Computed values

Formula & Symmetry & System & Theory & B$_0$ [GPa] \\
\hline
Mo3Fe & Pm-3n & on the lattice of V3Fe & PET-OMat-S (machine-learned potential) & 492 \\
Zr-Co compound ZrCo$_7$ & P$\bar{6}$m2 & on the lattice of TiCo7 & DFT-PBEsol & 270 \\
Pd-Au-Al compound PdAu$_6$Al & I4/mmm & - & DFT (r2SCAN) & 155 \\
Ir-Ni-Ag compound IrNi$_4$Ag & P3m1 & - & DFT-PBEsol & 217 \\
Nb5MnAu4 & P4/mmm & - & PET-OMat-S (machine-learned potential) & 177 \\
Y$_6$C$_2$N & C2/m & - & SevenNet-l3i5 (machine-learned potential) & 73 \\
TaNbN (tantalum niobium nitride) & P4/nmm & - & BEEF-vdW & 252 \\
Ba-Y-Zn compound Ba$_3$YZn$_4$ & P4/mmm & - & SevenNet-0 (machine-learned potential) & 25 \\
BaRuO$_3$ (barium ruthenium oxide) & P2$_1$/m & - & MACE-MPA-0 (machine-learned potential) & 107 \\
Ca-La-Au-Cd compound CaLaAuCd & F$\bar{4}$3m & - & DFT-PBEsol & 57 \\
LaAu5 & P6/mmm & - & PET-OMat-S (machine-learned potential) & 105 \\
Ni-Ir-Ga compound NiIr$_3$Ga$_4$ & Im$\bar{3}$m & - & PET-OMat-S (machine-learned potential) & 194 \\